DFT results

Calculations on the aqueous equilibrium [Ge(H2O)4]²⁺ + C2H4NO2⁻ ⇌ [Ge(C2H5NO2)(OH)(H2O)]⁺ + 2 H2O (ligand, in any protonation state: glycinate) with ωB97M-V/C-PCM//B3LYP-D4 with no outer waters (remark: the same calculation in ωB97M-V/SMD missed its lab check) yield a log K for binding at 25 °C of 35.1.
Calculations on the reaction [Pt(C<sub>2</sub>H<sub>3</sub>N<sub>3</sub>)(H<sub>2</sub>O)<sub>3</sub>]²⁺ + C<sub>2</sub>H<sub>3</sub>N<sub>3</sub> ⇌ [Pt(C<sub>2</sub>H<sub>3</sub>N<sub>3</sub>)<sub>2</sub>(H<sub>2</sub>O)<sub>2</sub>]²⁺ + H<sub>2</sub>O in aqueous solution (ligand, in any protonation state: 1,2,4-triazole) with PBE0-D3(BJ)/SMD//B3LYP-D4 with no outer waters (remark: the same calculation in ωB97M-V/SMD missed its lab check; the method's mean absolute error on like measurements is 10.0 log units) yield a log K for binding at 25 °C of 12.8.